Simulation summary

otherwise H-covered Si(001)-2×1, band of the symmetric B-Cl stretch of Cl bonded to B (mixed with the motion of the slab's own bonds; Si-B stretch of B bonded to two Cl and Si; one mode per cell) at the reacting site after the step BCl3(g) → BCl2* + Cl* (at the two atoms of one dimer (bare Si and bare Si)), 2.4 nm² cell
functional: rev-vdW-DF2
remark: the product may have lower forms
harmonic vibrational frequency: 438 cm⁻¹

low quartz (SiO₂), nitrogen dopant on an oxygen site (N_O), charge -1, C1 symmetry, local vibrational mode: the only one, an asymmetric Si-N-Si stretch
functional: PBEsol at r2SCAN's lattice
remark: its lab check passed, but had no case like this
harmonic frequency: 1283 cm⁻¹